Simulation summary

[PBEsol] Rh-Ni-Al compound Rh₅NiAl₆ [Cmmm]: softest optical mode frequency at q = 0 (negative if unstable) = 126.2 cm-1
[PBEsol] Zr-Pt-Ga-Bi compound Zr₂Pt₂GaBi [I4̄2d]: volume = 20.9 Å³ per atom
[LDA] Mn-Rh-Ni-Al compound MnRhNiAl [Pmmm]: MAE (positive for easy axis) = -0.094 meV atom⁻¹, magnetocrystalline anisotropy energy per unit volume (positive values favor an easy axis) = -1.236 MJ/m³, M_orb for the most magnetic atomic species = 0.018 μ_B, Poisson's ratio (Hill) = 0.340, v_L (polycrystal) = 6.099 km s⁻¹, isotropic aggregate V_S = 3.002 km s⁻¹
[r2SCAN] BaCaNH [P6₃mc], +2.4% strain along [0001], no Poisson relaxation: calculated direct band gap = 2.071 eV
[PBEsol] Mn-Ru-Al compound MnRu₃Al₂ [P4/mmm] (remark: not the ground state; doubtful): MAE (positive for easy axis) = 0.000 meV atom⁻¹, magnetocrystalline anisotropy energy per unit volume (positive values favor an easy axis) = 0.006 MJ/m³
[r2SCAN+D3(BJ)] silver(II) fluoride [Immm], (010) plane strained biaxially by +4.5% (remark: doubtful): unit cell dimension b = 4.143 Å
[HSE06] Ba₂PbTe₃ (barium lead telluride) [P3̄m1], (0001) plane strained biaxially by +1%: volume = 40.9 Å³ per atom
[HSE06] BaNbS₃ (barium niobium sulfide) [Pm3̄m]: density of states N(E) averaged over approximately E_F ± 0.2 eV = 0.229 states/eV per atom